Calculated properties

Calculations on SiH2Cl2 adsorbed on bare monoclinic ZrO2(-111) (coverage 0.75 per nm², intact) with r2SCAN+rVV10 (remark: at best metastable, as a reacted form is lower in r2SCAN+rVV10) yield a shortest bond from adsorbate Cl to surface Zr of 2.86 Å, a shortest bond from adsorbate H to surface Zr of 2.07 Å, a shortest bond from adsorbate Si to surface O of 1.64 Å, a maximum adsorption-induced Si–H bond length change of 0.174 Å and a maximum adsorption-induced Si–Cl bond length change of 0.161 Å.